Calculated properties

Calculations on interstitial H near the interface of amorphous Al2O3 on amorphous InGaZn4O7 (2.2 Å into the amorphous InGaZn4O7 from interface 1, bonded to 1 O at charge +1, bonded to 2 Ga at charge -1) with HSE06 (remark: one site in one model; a metastable level; the glass itself may hold the carrier; this method missed its lab check) yield a defect level (0/-1) above EV of a-InGaZn4O7 of 1.59 eV, an EC − Et (0/-1, a-InGaZn4O7) of 0.88 eV, a defect level (0/-1) above EV of a-Al2O3 of 1.38 eV and an EC − Et (0/-1, a-Al2O3) of 4.05 eV. Calculations on oxygen interstitial near the heterointerface of an amorphous HfO2 film on amorphous InGaZn4O7 (2.8 Å into the amorphous InGaZn4O7 from interface 1, bonded to 1 In + 1 O + 1 Zn at charge +1, bonded to 1 Ga + 3 Zn at charge -2) with HISS (remark: one site in one model; the glass itself may hold the carrier; its depth differs with its charge; the same calculation in HSE06 missed its lab check) yield a defect level (0/-2) above EV of a-InGaZn4O7 of 2.53 eV.